Calculated properties

| Crystal | Space group | System | Functional | Remark | Result |
|---|---|---|---|---|---|
| CaRu6P4 | P-6m2 | - | r²SCAN with the coupling to phonons | - | electronic heat capacity coefficient calculated with r2SCAN, after any correction for spin-orbit interaction 13.71 mJ/(mol K²) |
| (111)-oriented Zr4Ga2S surface | Pbam | - | r²SCAN | - | surface energy per unit area 0.90 J m-2 |
| Cs2GeS3 | C2/m | - | r²SCAN+rVV10 | - | cell volume per atom 33.4 Å^3/atom |
| Fe7Ni5 | Cmmm | (201) surface | r²SCAN | - | surface energy per unit area 2.21 J m-2 |
| KBa12Ag5 | Immm | - | Meep, on r²SCAN | - | extinction ratio of the wire grid at 193 nm -2.1 dB; wire-grid polarizer transmittance at 193 nm 10 % |
| PbCu2O2 | C2/c | - | the study of doping limits (r²SCAN, against HSE06's band edges) | - | E_pin(p-type) − E_VBM -0.38 eV; n-type Fermi-level limit below E_C -0.16 eV |
| KFeO2 (potassium ferrite) | I-42d | - | HSE06 | - | calculated electronic band gap 4.55 eV |
| Ti5VFe4 | R-3m | double counting: fixed, bands: r2scan, kelvin: 600 | r²SCAN+DMFT at 600 K with a fixed double counting | with mostly assumed scattering | DMFT power factor in the paramagnetic state at 600 K 14.0 μW/(cm K²); DMFT-calculated κ_el at 600 K 16.9 W/m·K |